Simulation summary

## Sr$_{5}$Si$_{2}$N$_{6}$ in C2/c, #15, free holes
r2SCAN+SOC results
highest power factor over relaxation time (600 K): 14 ×10¹⁰ W/(m K² s)
highest power factor over relaxation time (900 K): 18 ×10¹⁰ W/(m K² s)

## BiCoTi in F$\bar{4}$3m, #216, free holes
HSE06+SOC results
highest power factor over relaxation time (300 K): 12 ×10¹⁰ W/(m K² s)
highest power factor over relaxation time (600 K): 40 ×10¹⁰ W/(m K² s)
highest power factor over relaxation time (900 K): 75 ×10¹⁰ W/(m K² s)

## ordered InSe$_{0.75}$S$_{0.25}$ in P6$_{3}$mc, #186, electron transport
HSE06+SOC results
highest power factor over relaxation time (300 K): 1.5 ×10¹⁰ W/(m K² s)
highest power factor over relaxation time (600 K): 3.9 ×10¹⁰ W/(m K² s)

## thallium hexachlorostannate (Tl$_{2}$SnCl$_{6}$) in Fm$\bar{3}$m, #225, free holes
HSE06+SOC results
highest power factor over relaxation time (300 K): 14 ×10¹⁰ W/(m K² s)
highest power factor over relaxation time (600 K): 33 ×10¹⁰ W/(m K² s)
highest power factor over relaxation time (900 K): 48 ×10¹⁰ W/(m K² s)

## PtGeSeS$_{2}$ in C2/m, #12, electron transport
r2SCAN+SOC results
highest power factor over relaxation time (300 K): 8.1 ×10¹⁰ W/(m K² s)
highest power factor over relaxation time (900 K): 38 ×10¹⁰ W/(m K² s)

## W2MoTe4Se2 in P3m1, holes
HSE06+SOC results
highest power factor over relaxation time (with a coefficient of at least 100 microvolt per K, 900 K): 5.6 ×10¹⁰ W/(m K² s)

## ZnSrSb$_{2}$ in Pnma, #62, electron transport
r2SCAN+SOC results
remark: The undoped crystal's own electrons and holes change the coefficient by 10 μV/K or more up to 10²⁰ per cm³ at 300 K, up to 10²⁰ at 600 K and up to 10²⁰ at 900 K, and the second set's often at heavier doping and lower temperature too. Those values, of which some even have their sign reversed, hang on the overlap, and on giving electrons and holes the same relaxation time. r2SCAN can close a real gap
highest power factor over relaxation time (with a coefficient of at least 100 microvolt per K, 300 K): 29 ×10¹⁰ W/(m K² s)

## In$_{2}$CuAsS$_{2}$ in I$\bar{4}$m2, #119, free holes
HSE06+SOC results
highest power factor over relaxation time (300 K): 15 ×10¹⁰ W/(m K² s)
highest power factor over relaxation time (600 K): 39 ×10¹⁰ W/(m K² s)
highest power factor over relaxation time (900 K): 57 ×10¹⁰ W/(m K² s)